With ωB97X-D3(BJ), we obtain for the transition state of the gas-phase protolysis Ru(CH2CHCH2)2(cod) + HCl → Ru(CH2CHCH2)(cod)Cl + CH3CHCH2 (singlet path, step 1 of 2; cod: 1,5-cyclooctadiene) a d(Ru–C) for the bond broken by the reaction of 2.15 Å, a MBO(Ru–C) for the bond broken during the reaction of 1.60, a d(H–Cl) for the bond broken by the reaction of 1.77 Å, a MBO(H–Cl) for the bond broken during the reaction of 0.42, a Ru-Cl internuclear distance for the bond formed in going from reactants to products of 3.70 Å and a Ru-Cl Mayer bond order (bond formed by the reaction) of 0.08.